Formula  Space group  System  Functional  Remark  Result  lab value
tetragonal Mg2Y4MnCrB2  I4/mmm  -  MACE-MPA-0 (machine-learned potential)  doubtful: the cell and its end members may not have kept one structure  energy of mixing from MgY2CrB and MgY2MnB in the P4/mmm structure 2.329 meV/atom  -
kesterite CZGS  I-4  substitutional sodium on the zinc site, 1 in 4  PET-MAD-S 1.6 (machine-learned potential)  -  substitution energy 0.14 eV  -
trigonal Zr2C (dizirconium carbide)  P-3m1  substitutional titanium on the zirconium site, 12.5% Ti  TM  -  density of states within about 0.4 eV of the Fermi level 0.816 states/eV per atom  -
monoclinic HBiSe2O6  Cc  -  HSEsol+SOC  -  calculated smallest direct gap 4.263 eV; hole mass (harmonic mean over directions) 3.306 m_e  -
triclinic La3NiInSbS6  P1  close pair  HSE06  not the ground state  calculated widest gap near the Fermi level 1.132 eV; calculated gap between filled and empty levels 1.132 eV; net spin moment of the cell 4 μB; largest spin moment on one atom 1.548 μB  -
monoclinic Ta6Ru5Rh  C2/m  (100)-oriented surface, 18.7 Å film  r2SCAN+SOC  -  calculated band gap 0.00 eV  -
orthorhombic IrCo  Pnma  -  PET-OMat-S (machine-learned potential)  -  energy of formation 0.01 eV/atom  -
Sr4CaO5  I4/m  Cu substituting for Ca, 1 in 4  HSE06  doubtful  calculated widest gap near the Fermi level 3.238 eV  -
Y2TeS  P63/mmc  neutral S vacancy, 32-atom cell  TM  -  density of states within about 0.4 eV of the Fermi level 0.443 states/eV per atom  -
tetragonal RuCo2Cu  P4/mmm  substitutional silver on the copper site, 1 in 8  PBEsol  -  lattice constant a 3.661 Å; lattice constant c 3.508 Å; mean distance from the doped site to its 12 nearest neighbours 2.606 Å; change in volume per atom 1.423 %  -
tetragonal Ag4SnSe5  I4/m  (001)-oriented surface, 5.5 Å film  MACE-MPA-0 (machine-learned potential)  -  surface energy 0.23 J/m2  -
monoclinic SrAl4O7 (strontium dialuminate)  C2/c  substitutional hafnium on the strontium site, 1 in 4  WC  doubtful: the moment doesn't fit the electron count, so bands are partly filled on this k-mesh  calculated widest gap near the Fermi level 3.283 eV; calculated gap between filled and empty levels 0.000 eV  SrAl4O7 (C2/c): optical gap 5.11 eV (powder, doped with 15% Dy3+, combustion synthesis, UV absorption)